Relaxed structures from a DFT study of atomic O adsorbed on Ru(0001) precovered with 1.9 Me-amd per nm²

They can include metastable forms and reference structures, such as a clean host or a free molecule. Learned potentials proposed many of the starting structures, and made any amorphous part.

A slab (C12H27N6ORu100), relaxed in rev-vdW-DF2 with the first 50 atoms held:
146
Lattice="13.5531 0 0 -6.7765 11.7373 0 0 0 25" pbc="T T F"
Ru 0 1.565 6
Ru 2.711 1.565 6
Ru 5.421 1.565 6
Ru 8.132 1.565 6
Ru 10.842 1.565 6
Ru -1.355 3.912 6
Ru 1.355 3.912 6
Ru 4.066 3.912 6
Ru 6.777 3.912 6
Ru 9.487 3.912 6
Ru -2.711 6.26 6
Ru 0 6.26 6
Ru 2.711 6.26 6
Ru 5.421 6.26 6
Ru 8.132 6.26 6
Ru -4.066 8.607 6
Ru -1.355 8.607 6
Ru 1.355 8.607 6
Ru 4.066 8.607 6
Ru 6.776 8.607 6
Ru -5.421 10.955 6
Ru -2.711 10.955 6
Ru 0 10.955 6
Ru 2.711 10.955 6
Ru 5.421 10.955 6
Ru 1.355 0.782 8.138
Ru 4.066 0.782 8.138
Ru 6.777 0.782 8.138
Ru 9.487 0.782 8.138
Ru 12.198 0.782 8.138
Ru 0 3.13 8.138
Ru 2.711 3.13 8.138
Ru 5.421 3.13 8.138
Ru 8.132 3.13 8.138
Ru 10.843 3.13 8.138
Ru -1.355 5.477 8.138
Ru 1.355 5.477 8.138
Ru 4.066 5.477 8.138
Ru 6.777 5.477 8.138
Ru 9.487 5.477 8.138
Ru -2.711 7.825 8.138
Ru 0 7.825 8.138
Ru 2.711 7.825 8.138
Ru 5.421 7.825 8.138
Ru 8.132 7.825 8.138
Ru -4.066 10.172 8.138
Ru -1.355 10.172 8.138
Ru 1.355 10.172 8.138
Ru 4.066 10.172 8.138
Ru 6.777 10.172 8.138
Ru -2.715 10.957 10.233
Ru -0.008 1.581 10.277
Ru 2.722 1.566 10.278
Ru 5.409 1.564 10.284
Ru 8.141 1.569 10.267
Ru 10.839 1.57 10.266
Ru -1.354 3.906 10.284
Ru 1.353 3.916 10.279
Ru 4.065 3.917 10.274
Ru 6.776 3.911 10.276
Ru 9.486 3.911 10.279
Ru -2.71 6.255 10.264
Ru -0.004 6.263 10.261
Ru 2.707 6.265 10.275
Ru 5.422 6.261 10.262
Ru 8.136 6.268 10.275
Ru -4.064 8.611 10.295
Ru -1.357 8.62 10.297
Ru 1.362 8.605 10.276
Ru 4.058 8.611 10.291
Ru 6.775 8.606 10.265
Ru -5.414 10.948 10.282
Ru -0.012 10.95 10.293
Ru 2.713 10.956 10.275
Ru 5.419 10.953 10.278
Ru 12.22 0.746 12.319
Ru 1.309 0.797 12.315
Ru 6.829 0.818 12.332
Ru 9.46 0.779 12.321
Ru 2.744 3.124 12.331
Ru 5.418 3.127 12.345
Ru 8.107 3.132 12.33
Ru -1.335 5.506 12.31
Ru 1.355 5.489 12.324
Ru 4.084 5.458 12.325
Ru 6.772 5.458 12.325
Ru 9.467 5.457 12.313
Ru 0.002 7.843 12.331
Ru 5.445 7.795 12.312
Ru 1.301 10.209 12.332
Ru 6.814 10.199 12.315
Ru 4.067 0.875 12.407
Ru -0.004 3.139 12.411
Ru 10.851 3.137 12.404
Ru -2.713 7.774 12.402
Ru 2.725 7.827 12.41
Ru 8.144 7.834 12.404
Ru -4.131 10.179 12.386
Ru -1.277 10.152 12.399
Ru 4.06 10.172 12.397
O -2.704 10.965 13.546
N -0.196 3.135 14.486
N 11.031 3.281 14.477
N -2.906 7.81 14.483
N 8.319 7.848 14.479
N 2.893 7.97 14.485
N 3.972 10.034 14.47
H 11.329 0.31 14.59
H 6.26 7.495 14.639
H 1.822 2.595 14.665
H 8.956 3.03 14.668
H 1.653 6.292 14.653
H -0.857 7.419 14.664
C -1.355 3.318 15.134
C -4.07 7.942 15.132
C 3.502 8.971 15.136
C 4.48 11.163 15.25
C 1.019 3.012 15.293
C 9.803 3.407 15.263
C 2.348 6.873 15.283
C -1.678 7.827 15.277
C 7.083 7.899 15.256
H 9.578 4.461 15.518
H 6.813 8.935 15.533
H 3.136 6.176 15.625
H -1.39 8.853 15.574
H 1.373 3.989 15.671
H 5.493 10.976 15.653
H 0.882 2.325 16.145
H 3.801 11.436 16.077
H 9.838 2.809 16.189
H -1.756 7.194 16.18
H 1.776 7.235 16.155
H 7.133 7.277 16.167
C -1.345 3.596 16.622
C -4.066 8.223 16.62
C 3.667 8.89 16.638
H -0.404 4.064 16.93
H -2.164 4.272 16.897
H -4.955 8.79 16.915
H -3.187 8.811 16.902
H 3.833 7.855 16.957
H 4.518 9.489 16.978
H -1.467 2.671 17.21
H -4.052 7.29 17.209
H 2.767 9.258 17.159

A slab (C12H27N6ORu100), relaxed in rev-vdW-DF2 with the first 50 atoms held:
146
Lattice="13.5531 0 0 -6.7765 11.7373 0 0 0 25" pbc="T T F"
Ru 0 1.565 6
Ru 2.711 1.565 6
Ru 5.421 1.565 6
Ru 8.132 1.565 6
Ru 10.842 1.565 6
Ru -1.355 3.912 6
Ru 1.355 3.912 6
Ru 4.066 3.912 6
Ru 6.777 3.912 6
Ru 9.487 3.912 6
Ru -2.711 6.26 6
Ru 0 6.26 6
Ru 2.711 6.26 6
Ru 5.421 6.26 6
Ru 8.132 6.26 6
Ru -4.066 8.607 6
Ru -1.355 8.607 6
Ru 1.355 8.607 6
Ru 4.066 8.607 6
Ru 6.776 8.607 6
Ru -5.421 10.955 6
Ru -2.711 10.955 6
Ru 0 10.955 6
Ru 2.711 10.955 6
Ru 5.421 10.955 6
Ru 1.355 0.782 8.138
Ru 4.066 0.782 8.138
Ru 6.777 0.782 8.138
Ru 9.487 0.782 8.138
Ru 12.198 0.782 8.138
Ru 0 3.13 8.138
Ru 2.711 3.13 8.138
Ru 5.421 3.13 8.138
Ru 8.132 3.13 8.138
Ru 10.843 3.13 8.138
Ru -1.355 5.477 8.138
Ru 1.355 5.477 8.138
Ru 4.066 5.477 8.138
Ru 6.777 5.477 8.138
Ru 9.487 5.477 8.138
Ru -2.711 7.825 8.138
Ru 0 7.825 8.138
Ru 2.711 7.825 8.138
Ru 5.421 7.825 8.138
Ru 8.132 7.825 8.138
Ru -4.066 10.172 8.138
Ru -1.355 10.172 8.138
Ru 1.355 10.172 8.138
Ru 4.066 10.172 8.138
Ru 6.777 10.172 8.138
Ru 1.354 8.606 10.243
Ru 0 1.568 10.277
Ru 2.708 1.558 10.263
Ru 5.421 1.568 10.254
Ru 8.132 1.569 10.27
Ru 10.841 1.568 10.261
Ru -1.359 3.901 10.267
Ru 1.358 3.906 10.262
Ru 4.073 3.903 10.27
Ru 6.784 3.904 10.275
Ru 9.486 3.915 10.283
Ru -2.723 6.265 10.271
Ru 0.014 6.275 10.288
Ru 2.689 6.272 10.295
Ru 5.435 6.267 10.275
Ru 8.139 6.259 10.272
Ru -4.07 8.607 10.266
Ru -1.354 8.598 10.287
Ru 4.055 8.598 10.29
Ru 6.772 8.602 10.283
Ru -5.423 10.954 10.282
Ru -2.716 10.958 10.269
Ru 0.008 10.951 10.287
Ru 2.704 10.952 10.287
Ru 5.432 10.959 10.261
Ru 1.349 0.748 12.331
Ru 4.082 0.751 12.32
Ru 6.772 0.751 12.33
Ru 9.479 0.773 12.314
Ru 12.207 0.81 12.327
Ru 5.44 3.124 12.316
Ru 10.87 3.086 12.32
Ru 4.09 5.446 12.295
Ru -1.37 5.514 12.291
Ru 6.759 5.489 12.314
Ru 8.116 7.843 12.332
Ru -2.689 7.852 12.332
Ru -4.065 10.171 12.343
Ru -1.413 10.201 12.333
Ru 6.808 10.172 12.337
Ru 0.003 3.148 12.383
Ru 2.74 3.112 12.376
Ru 8.146 3.139 12.409
Ru 1.328 5.385 12.376
Ru 9.472 5.477 12.404
Ru -0.058 7.811 12.397
Ru 5.397 7.815 12.389
Ru 4.121 10.21 12.379
Ru 1.339 10.257 12.395
Ru 2.786 7.796 12.463
O 1.3 8.653 13.577
N 0.607 4.31 14.221
N 4.136 7.743 14.24
H 4.407 5.622 14.338
H -1.035 5.673 14.324
N 2.612 3.167 14.459
N 8.294 3.279 14.492
N 9.354 5.354 14.48
N 4.127 10.057 14.463
H -3.013 7.078 14.65
H 11.18 0.381 14.686
H 7.685 1.281 14.663
H 4.592 2.584 14.736
C 1.513 3.628 15.009
C -0.493 4.937 14.966
C 4.116 6.481 14.991
C 4.036 8.877 15.028
C 8.734 4.366 15.139
C 7.772 2.177 15.299
C 3.639 2.546 15.287
H -1.236 4.208 15.332
C -3.72 6.492 15.261
C 4.113 11.253 15.302
H 3.122 6.254 15.411
H 3.419 1.479 15.473
H 9.014 7.181 15.541
H 6.765 2.39 15.703
H 3.1 11.454 15.695
H -0.12 5.558 15.802
H 4.88 6.469 15.791
H 8.446 1.923 16.137
H 4.827 11.175 16.139
H 3.774 3.072 16.248
H -3.184 6.177 16.174
C 1.197 3.391 16.464
C 3.808 8.725 16.509
H 0.134 3.141 16.583
C 8.511 4.498 16.631
H 3.053 7.952 16.703
H 1.786 2.562 16.869
H 8.297 5.54 16.899
H 7.669 3.884 16.966
H 4.733 8.421 17.025
H 3.458 9.658 16.958
H 1.393 4.287 17.077
H 9.401 4.187 17.204

A slab (C12H27N6ORu100), relaxed in rev-vdW-DF2 with the first 50 atoms held:
146
Lattice="13.5531 0 0 -6.7765 11.7373 0 0 0 25" pbc="T T F"
Ru 0 1.565 6
Ru 2.711 1.565 6
Ru 5.421 1.565 6
Ru 8.132 1.565 6
Ru 10.842 1.565 6
Ru -1.355 3.912 6
Ru 1.355 3.912 6
Ru 4.066 3.912 6
Ru 6.777 3.912 6
Ru 9.487 3.912 6
Ru -2.711 6.26 6
Ru 0 6.26 6
Ru 2.711 6.26 6
Ru 5.421 6.26 6
Ru 8.132 6.26 6
Ru -4.066 8.607 6
Ru -1.355 8.607 6
Ru 1.355 8.607 6
Ru 4.066 8.607 6
Ru 6.776 8.607 6
Ru -5.421 10.955 6
Ru -2.711 10.955 6
Ru 0 10.955 6
Ru 2.711 10.955 6
Ru 5.421 10.955 6
Ru 1.355 0.782 8.138
Ru 4.066 0.782 8.138
Ru 6.777 0.782 8.138
Ru 9.487 0.782 8.138
Ru 12.198 0.782 8.138
Ru 0 3.13 8.138
Ru 2.711 3.13 8.138
Ru 5.421 3.13 8.138
Ru 8.132 3.13 8.138
Ru 10.843 3.13 8.138
Ru -1.355 5.477 8.138
Ru 1.355 5.477 8.138
Ru 4.066 5.477 8.138
Ru 6.777 5.477 8.138
Ru 9.487 5.477 8.138
Ru -2.711 7.825 8.138
Ru 0 7.825 8.138
Ru 2.711 7.825 8.138
Ru 5.421 7.825 8.138
Ru 8.132 7.825 8.138
Ru -4.066 10.172 8.138
Ru -1.355 10.172 8.138
Ru 1.355 10.172 8.138
Ru 4.066 10.172 8.138
Ru 6.777 10.172 8.138
Ru 4.063 8.609 10.227
Ru 0.007 1.565 10.281
Ru 2.705 1.562 10.27
Ru 5.427 1.569 10.284
Ru 8.118 1.563 10.28
Ru 10.845 1.566 10.271
Ru -1.353 3.913 10.271
Ru 1.351 3.906 10.274
Ru 4.069 3.905 10.275
Ru 6.773 3.913 10.267
Ru 9.486 3.914 10.279
Ru -2.717 6.266 10.289
Ru -0.006 6.257 10.256
Ru 2.71 6.272 10.295
Ru 5.425 6.268 10.284
Ru 8.134 6.255 10.271
Ru -4.061 8.605 10.28
Ru -1.362 8.606 10.275
Ru 1.364 8.6 10.297
Ru 6.763 8.602 10.299
Ru 2.715 10.946 10.279
Ru -5.419 10.958 10.273
Ru -2.716 10.957 10.259
Ru -0.008 10.96 10.273
Ru 5.408 10.952 10.287
Ru 4.048 0.758 12.312
Ru 9.517 0.776 12.325
Ru 12.149 0.756 12.328
Ru 8.167 3.127 12.321
Ru 10.826 3.104 12.312
Ru 2.717 3.154 12.311
Ru 4.059 5.432 12.323
Ru -1.324 5.468 12.314
Ru 1.37 5.501 12.331
Ru 6.755 5.508 12.323
Ru 0.036 7.82 12.33
Ru 8.07 7.846 12.332
Ru -4.075 10.161 12.326
Ru -1.357 10.161 12.322
Ru 1.305 10.182 12.322
Ru 6.816 10.179 12.322
Ru 1.351 0.785 12.412
Ru 6.769 0.785 12.409
Ru 0.007 3.12 12.403
Ru 5.427 3.122 12.407
Ru 9.491 5.48 12.395
Ru -2.713 7.816 12.411
Ru 2.628 7.778 12.417
Ru 5.492 7.784 12.412
Ru 4.063 10.253 12.408
O 4.058 8.607 13.54
N 6.671 0.946 14.485
N 1.244 0.953 14.49
N 0.038 2.944 14.475
N 5.392 2.893 14.481
N 9.549 5.625 14.469
N -2.758 7.593 14.486
H 8.102 4.11 14.58
H -0.73 4.89 14.618
H 4.587 4.821 14.671
H -1.933 9.509 14.659
H -4.151 11.126 14.655
H 1.363 11.194 14.651
C 0.564 1.907 15.139
C 5.941 1.861 15.136
C -3.324 6.567 15.136
C 8.822 4.62 15.245
C 4.675 3.897 15.266
C -0.621 3.991 15.252
C -2.089 8.616 15.288
C -4.892 11.644 15.287
C 0.605 11.685 15.285
H 3.647 3.573 15.519
H -1.634 3.688 15.577
H -1.092 8.286 15.637
H -5.615 10.883 15.634
H 9.49 3.841 15.658
H -0.068 10.894 15.664
H 7.919 0.402 16.135
H -0.03 4.295 16.134
H 8.234 5.072 16.064
H 2.428 0.318 16.156
H 5.211 4.163 16.194
H -2.695 8.928 16.157
C 5.71 1.717 16.626
C 0.371 1.803 16.636
C -3.181 6.471 16.64
H 5.79 0.671 16.939
H 4.711 2.076 16.899
H -0.583 2.249 16.939
H 0.368 0.758 16.963
H 10.255 5.44 16.988
H -2.194 6.825 16.96
H 1.173 2.326 17.185
H 6.444 2.298 17.21
H -3.938 7.087 17.153

A slab (C12H27N6ORu100), relaxed in rev-vdW-DF2 with the first 50 atoms held:
146
Lattice="13.5531 0 0 -6.7765 11.7373 0 0 0 25" pbc="T T F"
Ru 0 1.565 6
Ru 2.711 1.565 6
Ru 5.421 1.565 6
Ru 8.132 1.565 6
Ru 10.842 1.565 6
Ru -1.355 3.912 6
Ru 1.355 3.912 6
Ru 4.066 3.912 6
Ru 6.777 3.912 6
Ru 9.487 3.912 6
Ru -2.711 6.26 6
Ru 0 6.26 6
Ru 2.711 6.26 6
Ru 5.421 6.26 6
Ru 8.132 6.26 6
Ru -4.066 8.607 6
Ru -1.355 8.607 6
Ru 1.355 8.607 6
Ru 4.066 8.607 6
Ru 6.776 8.607 6
Ru -5.421 10.955 6
Ru -2.711 10.955 6
Ru 0 10.955 6
Ru 2.711 10.955 6
Ru 5.421 10.955 6
Ru 1.355 0.782 8.138
Ru 4.066 0.782 8.138
Ru 6.777 0.782 8.138
Ru 9.487 0.782 8.138
Ru 12.198 0.782 8.138
Ru 0 3.13 8.138
Ru 2.711 3.13 8.138
Ru 5.421 3.13 8.138
Ru 8.132 3.13 8.138
Ru 10.843 3.13 8.138
Ru -1.355 5.477 8.138
Ru 1.355 5.477 8.138
Ru 4.066 5.477 8.138
Ru 6.777 5.477 8.138
Ru 9.487 5.477 8.138
Ru -2.711 7.825 8.138
Ru 0 7.825 8.138
Ru 2.711 7.825 8.138
Ru 5.421 7.825 8.138
Ru 8.132 7.825 8.138
Ru -4.066 10.172 8.138
Ru -1.355 10.172 8.138
Ru 1.355 10.172 8.138
Ru 4.066 10.172 8.138
Ru 6.777 10.172 8.138
Ru 4.069 8.603 10.231
Ru 0.006 1.57 10.275
Ru 2.715 1.565 10.276
Ru 5.421 1.561 10.278
Ru 8.135 1.562 10.276
Ru 10.834 1.577 10.266
Ru -1.359 3.912 10.269
Ru 1.356 3.908 10.276
Ru 4.061 3.904 10.267
Ru 6.778 3.921 10.286
Ru 9.489 3.906 10.273
Ru -2.712 6.262 10.27
Ru 0.003 6.256 10.263
Ru 2.713 6.264 10.3
Ru 5.423 6.258 10.297
Ru 8.129 6.259 10.277
Ru -4.07 8.611 10.275
Ru -1.355 8.611 10.256
Ru 1.368 8.6 10.284
Ru 6.771 8.6 10.271
Ru 5.411 10.94 10.293
Ru -5.411 10.954 10.27
Ru -2.711 10.955 10.28
Ru -0.009 10.957 10.265
Ru 2.725 10.954 10.286
Ru 12.195 0.72 12.31
Ru 1.321 0.804 12.319
Ru 6.816 0.779 12.327
Ru 9.471 0.759 12.341
Ru 2.677 3.123 12.326
Ru 5.445 3.097 12.319
Ru 8.138 3.097 12.328
Ru 1.364 5.49 12.329
Ru 9.487 5.487 12.321
Ru -2.714 7.831 12.31
Ru 8.115 7.822 12.324
Ru 0.036 7.851 12.322
Ru -1.314 10.135 12.321
Ru 1.304 10.205 12.331
Ru 6.819 10.199 12.322
Ru 4.062 0.774 12.391
Ru -0.032 3.118 12.389
Ru 10.877 3.14 12.397
Ru 4.072 5.421 12.406
Ru -1.37 5.506 12.378
Ru 6.769 5.486 12.414
Ru 2.635 7.794 12.392
Ru 5.489 7.821 12.388
Ru -4.061 10.179 12.409
Ru 4.059 10.248 12.406
O 4.059 8.606 13.547
N -1.337 3.072 14.223
H 11.849 0.968 14.361
N 3.964 0.659 14.463
N -1.355 5.384 14.455
N 6.577 5.415 14.492
N 4.247 5.485 14.485
N -3.968 10.375 14.486
H 5.294 2.276 14.602
H 8.614 4.951 14.642
H 2.178 5.212 14.664
H -1.838 7.395 14.734
H -4.664 8.413 14.676
C 12.202 1.817 14.991
C -1.196 4.202 15.005
C 5.413 5.547 15.142
C -3.484 11.447 15.127
C 4.547 1.757 15.232
C 7.8 5.322 15.288
C 3.02 5.59 15.271
C -1.338 6.583 15.286
C -4.591 9.326 15.291
H -0.356 1.542 15.378
H 3.79 2.507 15.529
H 2.791 6.638 15.539
H -0.306 6.924 15.489
H 7.934 9.592 15.603
H 8.116 6.303 15.688
H 11.467 1.855 15.815
H 5.083 1.399 16.128
H 7.698 4.606 16.123
H 3.056 4.978 16.19
H -1.875 6.435 16.238
H -3.992 9.076 16.184
C -0.821 4.057 16.458
H -0.082 3.254 16.582
C 5.408 5.79 16.637
C -3.714 11.598 16.616
H -0.386 4.982 16.849
H 3.009 0.918 16.899
H 4.61 6.491 16.909
H -4.651 11.119 16.919
H 6.357 6.216 16.975
H -1.693 3.796 17.081
H 5.239 4.855 17.198
H -2.898 11.138 17.198
